When Ga₁₁PdSr (space group C2/m) is calculated with DFT (r2SCAN), the real part of the dielectric function at 633 nm is -28 and the imaginary permittivity ε″ at 633 nm is 34. We ran DFT (r2SCAN) on Zn₂Cu₂LaCa₂Si₄ (space group Immm) and found that its Ca-3d N(E_F) per eV per Ca atom is 0.31, its La-5d N(E_F) per eV per La atom is 0.81, its La-4f N(E_F) per eV per La atom is 0.043, its Cu-3d N(E_F) per eV per Cu atom is 0.081, its Zn-3d N(E_F) per eV per Zn atom is 0.010 and its Si-3p N(E_F) per eV per Si atom is 0.28. We ran r2SCAN+rVV10 shifted to the HSE06 gap on AgCN₄H₄ (space group P1̄) and found that its long-wavelength index of refraction is 1.95, its clamped-ion dielectric permittivity ε(∞) is 3.79, its refractive index at a wavelength of 589 nm is 2.00, its Δn(λ → ∞) is 0.620, its refractive-index anisotropy at 589 nm is 0.697 and its ν_d is 22. We ran r2SCAN+rVV10 on Ba₂As₂Se₅ (space group Cc) and found that its average Bader charge of Ba is 1.49 e, its average Bader charge of As is 0.52 e and its average Bader charge of Se is -0.80 e. We ran DFT (r2SCAN) on Ag₂CuMg₅ (space group Pbam) and found that its V/N is 18.3 A^3/atom. When FeGaF5 (space group C2/m) is calculated with r2SCAN+U, the Fe 3d orbital occupancy per atom is 6.1, the band center ε_3d − E_VBM of occupied Fe states is -3.11 eV, the Ga 4s orbital occupancy per atom is 0.4, the band center ε_4s − E_VBM of occupied Ga states is -8.65 eV, the Ga 4p orbital occupancy per atom is 0.5 and the band center ε_4p − E_VBM of occupied Ga states is -6.33 eV. We ran DFT (r2SCAN) on SnFe₄Ti (space group F4̄3m) and found that its real part of the dielectric function at 633 nm is -2.0 and its imaginary permittivity ε″ at 633 nm is 23. When InMgTe₂ (space group R3̄m) is calculated with r2SCAN+rVV10, the In 5s orbital occupancy per atom is 1.5, the In 5s-band center vs. E_F (occupied states) is -4.56 eV, the In 5p orbital occupancy per atom is 1.5, the Te 5s orbital occupancy per atom is 1.8, the Te 5s-band center vs. E_F (occupied states) is -11.47 eV and the Te 5p orbital occupancy per atom is 4.8. When C₁₂H₁₇ClN₃O₆ (space group Fdd2) is calculated with r2SCAN+rVV10, the mean atoms-in-molecules (AIM) basin volume for C is 8.9 Å^3, the mean atoms-in-molecules (AIM) basin volume for H is 6.0 Å^3, the mean atoms-in-molecules (AIM) basin volume for O is 17.5 Å^3, the mean atoms-in-molecules (AIM) basin volume for N is 10.1 Å^3 and the mean atoms-in-molecules (AIM) basin volume for Cl is 5.7 Å^3. We ran DFT (r2SCAN) on Ni8Ga (space group I4/mmm) and found that its bare plasma frequency ω_pl is 5.61 eV, its root-mean-square Fermi velocity is 3.83 ×10⁵ m/s, its ρλ is 7.39 ×10⁻¹⁶ Ω m², its ω_p,min is 5.58 eV, its maximum plasma energy ħω_p is 5.66 eV and its ρλ product along the best axis is 7.23 ×10⁻¹⁶ Ω m². When GdPtSi (space group I41md) is calculated with DFT (r2SCAN), the DOS at the Fermi level is 0.52 per eV per atom. We ran r2SCAN+rVV10 on PtTe₂ (space group R3̄m) and found that its DOS at the Fermi level is 0.24 per eV per atom.